Computed values

With r²SCAN+rVV10//rev-vdW-DF2, we obtain for the surface reaction NH(ads) → H(ads) + N(ads) on Mo(110) (remark: the same calculation in rev-vdW-DF2 missed its lab check) an activation energy from the adsorbed reactant of 1.21 eV.
Calculations on CH3C(O)2CHC(CH3)O* dissociation to CH3C(O)2CHC(CH2)O* + H* at the (10-15) surface of ruthenium with r²SCAN+rVV10//rev-vdW-DF2 (remark: the same calculation in rev-vdW-DF2 missed its lab check) yield an activation energy from the adsorbed reactant of 0.17 eV.
With RPBE//rev-vdW-DF2, we obtain for the reaction Al(N(CH3)3)* → Al* + N(CH3)3* on Rh(111) precovered with 11.9 AlF per nm² (surface cell area 1.01 nm²) (remark: the layer rearranges into a higher form than its reference, and a lower one may exist; the search may have missed a lower arrangement of the layer; only an estimate, as no saddle converged; the top lies below the separated reactants or products) an activation energy from the adsorbed reactant of -0.15 eV and an activation barrier for the back reaction starting from separately adsorbed products of 0.18 eV.